Computed values

Q: What does a learned potential, on a structure that the potential relaxed and DFT didn't give for NaZnFe2O4 in R-3m?
A: The volume by a learned potential, on a structure that it relaxed and DFT didn't is 10.10 Å³ per atom, the formation energy by a learned potential, on a structure that it relaxed and DFT didn't is -1.691 eV per atom and the energy above rivals by a learned potential, on a structure that it relaxed and DFT didn't is 51 meV per atom.

Task: estimate the a learned potential, on a structure that the potential relaxed and DFT didn't result for Pd3Sb4Te5 in P-3m1, No. 164.
Answer: volume by a learned potential, on a structure that it relaxed and DFT didn't 24.76 Å³ per atom, formation energy by a learned potential, on a structure that it relaxed and DFT didn't -0.223 eV per atom and energy above rivals by a learned potential, on a structure that it relaxed and DFT didn't 129 meV per atom

Q: What does a learned potential, on a structure that the potential relaxed and DFT didn't give for SnNbTe in P4/nmm?
A: The volume by a learned potential, on a structure that it relaxed and DFT didn't is 21.99 Å³ per atom, the formation energy by a learned potential, on a structure that it relaxed and DFT didn't is -0.213 eV per atom and the energy above rivals by a learned potential, on a structure that it relaxed and DFT didn't is 192 meV per atom.

Q: What does a learned potential, on a structure that the potential relaxed and DFT didn't give for lithium platinum beryllium boride (Li3Pt3BeB) in P-6, No. 174?
A: The volume by a learned potential, on a structure that it relaxed and DFT didn't is 11.76 Å³ per atom, the formation energy by a learned potential, on a structure that it relaxed and DFT didn't is -0.533 eV per atom and the energy above rivals by a learned potential, on a structure that it relaxed and DFT didn't is 28 meV per atom.

Q: What does a learned potential, on a structure that the potential relaxed and DFT didn't give for K3Na3O2NI5 in Cm, No. 8?
A: The volume by a learned potential, on a structure that it relaxed and DFT didn't is 31.33 Å³ per atom, the formation energy by a learned potential, on a structure that it relaxed and DFT didn't is -1.394 eV per atom and the energy above rivals by a learned potential, on a structure that it relaxed and DFT didn't is 66 meV per atom.

Q: What does a learned potential, on a structure that the potential relaxed and DFT didn't give for rhodium hafnium telluride (RhHfTe) in F-43m, No. 216?
A: The volume by a learned potential, on a structure that it relaxed and DFT didn't is 20.80 Å³ per atom, the formation energy by a learned potential, on a structure that it relaxed and DFT didn't is -0.628 eV per atom and the energy above rivals by a learned potential, on a structure that it relaxed and DFT didn't is 303 meV per atom.

Q: What does a learned potential, on a structure that the potential relaxed and DFT didn't give for barium magnesium phosphide (BaMg10P4) in P4/mmm, No. 123?
A: The volume by a learned potential, on a structure that it relaxed and DFT didn't is 21.86 Å³ per atom, the formation energy by a learned potential, on a structure that it relaxed and DFT didn't is -0.526 eV per atom and the energy above rivals by a learned potential, on a structure that it relaxed and DFT didn't is 121 meV per atom.

Task: estimate the a learned potential, on a structure that the potential relaxed and DFT didn't result for lithium magnesium hydride (Li2MgH4) in Fd-3m, No. 227.
Answer: volume by a learned potential, on a structure that it relaxed and DFT didn't 9.38 Å³ per atom, formation energy by a learned potential, on a structure that it relaxed and DFT didn't -0.353 eV per atom and energy above rivals by a learned potential, on a structure that it relaxed and DFT didn't 32 meV per atom

Q: What does a learned potential, on a structure that the potential relaxed and DFT didn't give for the Na-Pd-In compound NaPd2In in I4/mmm, No. 139?
A: The volume by a learned potential, on a structure that it relaxed and DFT didn't is 16.69 Å³ per atom, the formation energy by a learned potential, on a structure that it relaxed and DFT didn't is -0.398 eV per atom and the energy above rivals by a learned potential, on a structure that it relaxed and DFT didn't is 66 meV per atom.

Q: What does a learned potential, on a structure that the potential relaxed and DFT didn't give for Sn4Sb3Te2 in P-3m1, No. 164?
A: The volume by a learned potential, on a structure that it relaxed and DFT didn't is 29.25 Å³ per atom, the formation energy by a learned potential, on a structure that it relaxed and DFT didn't is -0.099 eV per atom and the energy above rivals by a learned potential, on a structure that it relaxed and DFT didn't is 54 meV per atom.

Task: estimate the a learned potential, on a structure that the potential relaxed and DFT didn't result for Li4BeWN4 in Pmmn.
Answer: volume by a learned potential, on a structure that it relaxed and DFT didn't 9.71 Å³ per atom, formation energy by a learned potential, on a structure that it relaxed and DFT didn't -0.785 eV per atom and energy above rivals by a learned potential, on a structure that it relaxed and DFT didn't 73 meV per atom

Task: estimate the a learned potential, on a structure that the potential relaxed and DFT didn't result for potassium lanthanum niobium oxide (KLaNb2O7) in Cmc2_1, No. 36.
Answer: volume by a learned potential, on a structure that it relaxed and DFT didn't 13.26 Å³ per atom, formation energy by a learned potential, on a structure that it relaxed and DFT didn't -3.094 eV per atom and energy above rivals by a learned potential, on a structure that it relaxed and DFT didn't 42 meV per atom